First-principles data

Task: estimate the PBE result for trigonal LaTiY$_2$O$_6$ in P3m1, no. 156.
Answer: cell volume per atom 13.5 Å^3/atom

Task: estimate the WC result for cubic Rb$_2$AuInBr$_6$ in Fm$\bar{3}$m, no. 225.
Answer: cell volume per atom 32.4 Å^3/atom